Compound	Symmetry	System	Method	Remark	Result
BN	F-43m	vacancy of B next to interstitial H, charge 0, spin 1, about C3v symmetry, nucleus: B with 4 N at 1.53 to 1.58 Å, 1.53 Å from the atom with the most spin, mean of 6 alike	r2SCAN on HSE06 geometries	in a test radical the isotropic part was over 25% off the all-electron value	isotropic ¹¹B hyperfine coupling constant -8.45 MHz; dipolar hyperfine coupling T of ¹¹B (A∥ = a_iso + 2T) 1.32 MHz
Si(110) with adsorbed H covering the rest of the surface	-	band of the Si-H stretch of SiH bonded to Ge and two Si (one mode per cell) beside the reacting site before the step SiH4(g) → SiH3* + H* (at two bonded surface atoms (bare Ge and bare Ge)), cell area 1.3 nm²	GGA-PBEsol	-	ω_harm 2061 1/cm
2H-AlN	-	(Zn_Al–V_Al) defect complex, charge -1, spin 3/2, about Cs symmetry, nucleus: Al with 4 N at 1.84 to 1.89 Å, 1.84 Å from the atom with the most spin, mean of 2 alike	DD-PBE0 on HSE06 geometries	-	aluminum-27 nuclear quadrupole coupling eQV_zz/h -4.23 MHz; Voronoi spin population of the atom 0.004 electrons
amorphous-phase GeSe	-	reaction Ge-Ge + CH3OH → Ge-OCH3 + H-Ge of one molecule with one Ge-Ge bond, d(Ge–Ge) = 2.6 Å for a single typical bond, attacked Ge: 3 Se, 1 Ge, leaving Ge: 2 Se, 1 Ge, at 94/103° to the bond	r2SCAN+rVV10	a learned potential made the glass; the attacked bond doesn't fully break	ΔE_ZPE at the TS (vs. free gas + empty glass) -0.11 eV; ZPE correction to ΔE_rxn (relative to the separated gas molecule and glass) -0.04 eV
wurtzite GaN	P63mc	(Li_Ga–Si_Ga) defect complex, 0 charge state, S = 1/2, symmetry close to Cs	r2SCAN on HSE06 geometries	-	total spin population on the Ga atoms -0.02 electrons; total spin population on the Li atoms 0.02 electrons; total spin population on the N atoms 1.01 electrons; total spin population on the Si atoms 0.00 electrons
alpha-quartz SiO2	-	(Zr_Si–V_Si) defect complex, overall spin moment 1 μB when the defect charge is +1, 0 μB when it is 0	DD-r2SCAN	such values missed their lab check	vertical emission energy for radiative electron capture at charge state +1 5.61 eV; optical ionization energy (vertical) for electron detrapping from charge 0 9.67 eV; Eem^vert (h⁺ capture, initial q = 0) 0.91 eV; vertical photoionisation energy for hole release from charge state +1 4.97 eV
InGaZnO4	P2/m	W on In's site next to Zn on Ga's site, Ga and Zn ordered in rows, charge 0, spin 1, on the In site with 6 O at a mean 2.19 Å, about Cs symmetry, nucleus: O with 1 Zn at 2.02 Å, 1 W at 2.03 Å and 2 In at 2.21 to 2.23 Å, 2.03 Å from the atom with the most spin, mean of 2 alike	r2SCAN on HSE06 geometries	sensitive to the k-mesh	oxygen-17 quadrupole coupling constant (QCC) 0.84 MHz; Voronoi spin population of the atom 0.046 electrons
HfO2/SiO2 on Si0.75Ge0.25(001) pseudomorphically strained to Si	-	O atom (bonded to 2 Si at 1.66 Å with an angle of 165°; 3.2 Å from the defect's centre; 2.8 Å into the amorphous SiO2 from the SiO2/HfO2 interface nearest the channel's lower face) at a Si dangling bond (backed by two Ge and one Si) with added F (charge 0; at the Si0.75Ge0.25/SiO2 interface at the channel's lower face) in a stack	HSE06 ΔSCF	atoms' shifts narrowly missed their lab check; one small model of the interface; the alloy is an ordered stand-in	O 1s chemical shift relative to the same atom in the absence of the defect -0.06 eV
hydroxylated monoclinic HfO2 (001) facet with 7.6 μ-OH groups per nm²	-	N atom (in C11H24HfN3; bonded to 2 C and Hf; accepting an H bond from O) of reacted HfCp(NMe2)3 (turned into C11H24HfN3 (with H from the slab, on Hf and O)), adsorbed at an areal density of 0.95/nm²	HSE06 ΔSCF on r2SCAN+rVV10 geometries	its lab check passed, but had no case like this; other products may be lower	EB(N 1s) (adsorbate-free surface E_vac = 0, calibrated to one experimental line) 403.46 eV
Ga2O3 with an amorphous structure	-	Ga atom (bonded to 5 O; 2.99 Å from the defect) at an O vacancy with one H 2.9 Å away (charge -1; as H on metal; the missing O was bonded to 3 Ga; the metals nearest to the vacant site are Ga at 1.3 Å, Ga at 1.6 Å, Ga at 2.6 Å, Ga at 3.5 Å and Ga at 3.5 Å)	LAK on r2SCAN geometries	such values missed their lab check; a learned potential made the glass; metals trap two of the electrons	⁷¹Ga quadrupole coupling C_Q (eQV_zz/h) 36.2 MHz
zircon-type HfSiO4	-	(F_O–N_O) defect complex, charge -1, spin 1/2, about Cs symmetry, nucleus: Hf with 1 N at 2.08 Å, 6 O at 2.11 to 2.32 Å and 1 F at 2.29 Å, 3.37 Å from the atom with the most spin	HSE	this charge is never the stable one; the isotropic part lacks core polarization	¹⁷⁷Hf principal hyperfine coupling constant (smallest in magnitude) 29.4 MHz; ¹⁷⁷Hf HFC principal value Aii (second largest in magnitude) 29.9 MHz; ¹⁷⁷Hf principal hyperfine coupling constant (largest in magnitude) 34.4 MHz
the gas-phase protolysis BBr(OH)2 + H2O → B(OH)3 + HBr	-	-	r2SCAN-D4//ωB97X-D3(BJ)	the same calculation in ωB97M-V missed its lab check on activation energies	activation enthalpy ΔH‡ at 298 K for the singlet pathway from isolated reactants 20.2 kJ/mol
β-Si3N4	-	point defect Na_i, charge state +1, free-carrier scattering neglected, defect concentration 1 × 10²⁰ cm⁻³, directionally averaged	HSE06 (partly with r2SCAN force constants) + T-matrix and Boltzmann transport	the same calculation in r2SCAN missed its lab check on dopants that give free carriers; the defect's scattering is probably a little low; this method makes the pure crystal's conductivity far too high; a defect's relative effect may be much too large; rough, as an atom is too loosely held to be harmonic	reduction in lattice thermal conductivity at 300 K 26 %
breaking of the Si-O bond in a cluster model of SiGe, SiH(GeH3)2-OH, by HF with H3O⁺ participation in the aqueous phase	-	microsolvated by 3 additional H2O, c(preassociated etchant) = 1 mol/L, associative path	ωB97M-V/SMD//B3LYP-D4	this method missed its lab check	ΔE_elec of the reactant complex vs. separated reactants -40.9 kJ/mol; electronic energy of TS1 (Si–F bond formation and 3 H transfers) relative to the separated reactants -10.6 kJ/mol; Eel(adduct intermediate) − Eel(separated reactants) -54.7 kJ/mol; electronic energy of the post-reactive complex measured from the reactants at infinite separation -64.8 kJ/mol
HF2⁻-induced Si–Si cleavage of SiH(SiH3)2-SiH3 in water (cluster model for Si)	-	extra explicit waters: 6, etchant: 1 M, mechanism: associative	ωB97M-V/SMD//B3LYP-D4	this method missed its lab check; rough, as its top isn't a saddle	gas-phase electronic component of the free-energy barrier at 25 °C 104.6 kJ/mol; solvation contribution to the Gibbs free energy of activation (implicit solvent, 25 °C) -21.1 kJ/mol; vibrational zero-point term in the activation Gibbs energy at T = 25 °C -5.9 kJ/mol; finite-temperature enthalpy correction to the Gibbs free energy barrier (without ZPVE) at 25 °C 6.2 kJ/mol; ΔG‡ − ΔH‡ at 25 °C (entropic term, −TΔS‡) 40.0 kJ/mol
IrO2	P42/mnm	point defect Pd_O	PBEsol on r2SCAN geometries	not checked against measurements	E_sol(Pd) vs. bulk Pd and O2 6.29 eV
bare (110)-oriented molybdenum surface	-	surface Mo atom (bonded to 10 Mo, and to F of the adsorbate; 0.2 Å above the adsorbate-free surface's top heavy atom; one of 3 alike) beside intact adsorbed TiF4, adsorbed at an areal density of 0.89/nm²	r2SCAN on r2SCAN+rVV10 geometries	-	Bader effective charge of molybdenum in the ground state 0.28 e; Mo Bader charge (core-hole state, incl. hole charge) -0.15 e; initial-state Mo 3d5/2 CLS range over like atoms (max − min) 0.20 eV
normal spinel MgAl2O4	-	point defect S_O	HSE	-	distance between S and its nearest neighbor O in the +4 charge state 1.64 Å; displacement of S from the lattice site in charge state +4 1.67 Å; distance between S and its nearest neighbor O in the +2 charge state 1.74 Å; displacement of S from the lattice site in charge state +2 0.64 Å; distance between S and its nearest neighbor Al in the 0 charge state 2.23 Å; displacement of S from the lattice site in charge state 0 0.35 Å
ordered Hf0.5Zr0.5O2	Pc	(Mg_Hf–Y_Zr) defect complex, polar orthorhombic phase, Hf and Zr in alternate (001) planes, charge -1, atom: O with 1 O at 1.50 Å, 1 Mg at 2.22 Å, 1 Y at 2.29 Å and 1 Zr at 2.34 Å, 2.2 Å from the defect	r2SCAN ΔSCF	such values missed their lab check	O 1s XPS chemical shift vs. the equivalent site in the defect-free crystal 2.26 eV; O 1s core-level shift with respect to the site-averaged pristine bulk value 2.04 eV; O 1s BE shift due to initial-state effects, relative to the same lattice site in the pristine bulk 2.12 eV; final-state contribution to the O 1s core-level shift relative to the same site in the perfect crystal 0.14 eV
amorphous ternary oxide containing indium and zinc in a mole ratio of 1 to 5	-	Zn atom (bonded to 4 O and 1 H; to 4 O without the defect; 1.78 Å from the defect) at an O vacancy with one H 2.7 Å away (charge -1; as H on metal; the missing O was bonded to 4 Zn; the metals nearest to the vacant site are Zn at 1.6 Å, Zn at 1.7 Å, Zn at 1.7 Å, Zn at 2.8 Å and Zn at 3.1 Å)	r²SCAN	such values missed their lab check; a learned potential made the glass; metals trap two of the electrons, and in HSE06 such forms are almost never as stable as charge +1	⁶⁷Zn quadrupole coupling constant (C_Q) 8.0 MHz; quadrupolar asymmetry parameter ηQ 0.28
amorphous oxide with a metal composition of In:Ga:Zn = 5:1:3	-	O atom (bonded to 3 In; 2.64 Å from the defect) at an O vacancy (charge +2; the missing O was bonded to 2 In and 2 Zn; nearest metals In at 2.1 Å, Zn at 2.4 Å, In at 2.5 Å, Zn at 2.7 Å and Zn at 2.9 Å)	HSE06 on r2SCAN geometries	such values missed their lab check; a learned potential made the glass; includes a lasting rearrangement of the glass	¹⁷O C_Q 4.78 MHz
clean (100) surface of TiN	-	one impact of a neutral 5 eV H atom, incident along the normal, aimed at a point 0.1 Å from the highest Ti atom, on a line that passes 0.10 Å from Ti 0.2 Å below the top and 0.10 Å from N 2.2 Å below the top, slab at 0 K, at the moment of the greatest force on the projectile	r²SCAN	not checked against measurements; one trajectory, not a mean; leaves out the loss to the electrons, which may be larger	potential energy relative to the slab at rest and the projectile at infinity 4.87 eV
amorphous SiO2 film with Ru(0001) top and bottom electrodes and 1.1 × 10¹⁴ cm⁻² of extra oxygen	-	added Nb atom (bonded to 4 O at 1.80 to 1.98 Å; 2.5 Å into the amorphous SiO2 from the electrode's outer plane) at Nb on Si's site (2.5 Å into the amorphous SiO2 from the electrode's outer plane) in a stack	r2SCAN ΔSCF	atoms' shifts narrowly missed their lab check; one small model of the interface; a final state screened by an electron from the metal, up to 1 eV under the poorly screened one; the oxide's binding energies are probably too high	ΔBE (Nb 3d, Fermi-referenced solid minus vacuum-referenced NbF5 gas) -11.78 eV
amorphous oxide with a metal composition of In:Ga:Zn = 1:1:2	-	In atom (bonded to 6 O; 3.72 Å from the defect) at an O vacancy holding two H (charge 0; as two H on metals; the missing O was bonded to 1 In, 1 Ga and 2 Zn; nearest metals In at 2.1 Å, Zn at 2.1 Å, Zn at 2.1 Å, Ga at 2.5 Å and Zn at 3.4 Å)	HSE06 on r2SCAN geometries	such values missed their lab check, which had only other elements; a learned potential made the glass	nuclear quadrupole interaction constant C_Q(¹¹⁵In) 161 MHz
HfF4 surface with (-111) orientation	-	reaction Hf* + 4 F* + Sn(acac)2(g) → Hf vacancy + HfF3(acac)(g) + SnF(acac)(g) at a top Hf atom (originally bonded to 6 F), 1.78 nm² surface cell	HSE06-D3(BJ)//r2SCAN+rVV10	r2SCAN+rVV10 missed its lab check on which materials etch	energy of the overall reaction per atom removed 2.27 eV
the reaction HCl* → Cl* + H* on Ru(0001) precovered with 6.9 Cl per nm²	-	1.02 nm² cell	RPBE//rev-vdW-DF2	the saddle is mainly another motion than the bond's breaking; it binds differently on the clean surface; the clean surface's value is doubtful	change in transition-state energy from the clean surface, with both energies relative to the gas 0.80 eV
clean InN(10-10) surface	-	neutral Ca atom on In's site, 1.61 nm² surface cell	r2SCAN+rVV10	this method missed its lab check; may include the trapping of the dopant's carrier	segregation energy, 6th atomic layer → first (top) atomic layer (negative = favourable) -1.66 eV; segregation energy from the sixth atomic layer to the second atomic layer, negative if favourable -0.18 eV; ΔE_seg(L6→L3), negative for favourable segregation -0.34 eV; ΔE_seg (L6 → L4), <0 favourable -0.17 eV
atomic Cl adsorbed on Ni/Si-terminated NiSi(111) precovered with 0.6 iPr-dad per nm²	-	1.54 nm² cell, iPr-dad: 1,4-diisopropyl-1,4-diazabutadiene	r2SCAN+rVV10//rev-vdW-DF2	the same calculation in rev-vdW-DF2 missed its lab check on clean surfaces; the clean surface's cell may differ in width	shift in adsorption energy vs. the clean surface (positive if weaker) -0.07 eV
TiSi2	Cmcm	free-standing (010) slab, 1.58 nm thick,, 11 atomic planes, both surfaces ending in Si 1.99 Å above the adjacent Ti plane as cut, current in the [100] direction at 300 K, from atomic-sphere projections	r²SCAN	-	fraction of the ballistic conductance carried by layer 1 from the top (Si) 13.4 %; fraction of the ballistic conductance carried by layer 2 from the top (Ti) 19.5 %; fraction of the ballistic conductance carried by layer 3 from the top (Si) 1.6 %; fraction of the ballistic conductance carried by layer 4 from the top (Si) 1.2 %; fraction of the ballistic conductance carried by layer 5 from the top (Ti) 13.0 %; fraction of the ballistic conductance carried by layer 6 from the top (Si) 2.5 %
θ-Al2O3	C2/m	vacancy of Al next to interstitial H, charge -2, Cs symmetry, atom: the defect's H, with 1 O as neighbours	r²SCAN	-	H···O distance to the nearest acceptor that the O–H bond points toward 2.18 Å; oxygen–oxygen distance from the donor to the closest acceptor that its O–H bond points towards 2.97 Å; donor–hydrogen–acceptor angle for O–H and the nearest acceptor it faces (O) 138 deg
SiH2Cl2* dissociation to SiHCl2* + H* on the Ru/Si termination of CsCl-type RuSi(110), O-precovered at 12.3 nm⁻²	-	surface cell area 0.97 nm²	optB88-vdW//rev-vdW-DF2	the same calculation in rev-vdW-DF2 missed its lab check on clean surfaces' barriers; the surface itself rearranges; the layer rearranges into a lower form than its reference; an adsorbed state may be short-lived; the layer has a lower arrangement that the search missed; the search may have missed a lower arrangement of the layer; may include a further rebuilding of the surface; no saddle, and the path may rise further	energy of the highest point on the proposed reaction path with respect to the isolated adsorbed products 0.35 eV
adsorbate-free (100) surface of Si0.5Ge0.5 with p(2×2)-ordered tilted dimers	-	surface Si atom (bonded to Si and 2 Ge, and to N of the adsorbate; 0.4 Å below the adsorbate-free surface's top heavy atom) beside intact adsorbed SiMe3(NMe2), adsorbed at an areal density of 0.82/nm²	r2SCAN on r2SCAN+rVV10 geometries	one random arrangement of the alloy	Bader effective charge of silicon in the ground state 0.47 e; Si Bader charge (core-hole state, incl. hole charge) -0.22 e